Computed values

When a C atom (in C4H8O; bonded to 2 H and 2 C; one of 2 alike) of reacted butanal (inserted into a surface Si-Si bond) on (OH + H)/Si(100)-(2×1) (one pair per dimer, all OH on one side of the row) (coverage 0.85 per nm²) is calculated with r2SCAN ΔSCF on r2SCAN+rVV10 geometries (remark: not checked against measurements; other products may be lower), the core-level C 1s binding-energy shift (relative to C bonded to 2 H and 2 C in gaseous butanal, 1.52 and 1.52 Å from its heavy neighbours) is -1.40 eV, the initial-state part of the C 1s shift (relative to C bonded to 2 H and 2 C in gaseous butanal, 1.52 and 1.52 Å from its heavy neighbours) is -0.06 eV and the final-state (screening) part of the C 1s shift (relative to C bonded to 2 H and 2 C in gaseous butanal, 1.52 and 1.52 Å from its heavy neighbours) is -1.34 eV.